Calculated properties

| compound | symmetry | case | method | result |
|---|---|---|---|---|
| Cd4Bi2O | I4/mmm | on the lattice of Ca4Bi2O | r²SCAN | average nearest-neighbor distance ⟨d<sub>NN</sub>⟩ 2.689 angstrom; mean distance between the Cd site and its first-shell neighbors 2.443 angstrom |
| Rb4WO5 | I4 | on the lattice of Cs4WO5 | AM05 | CBM effective mass 0.59 m_e |
| Cs<sub>3</sub>TaO<sub>4</sub> | Imm2 | - | r²SCAN | average volume per atom 26.3 Å³/atom |
| MnPd<sub>5</sub> | Amm2 | -0.75% uniaxial strain along [100] | GGA-PBEsol | net spin moment 0.00 Bohr magnetons per atom |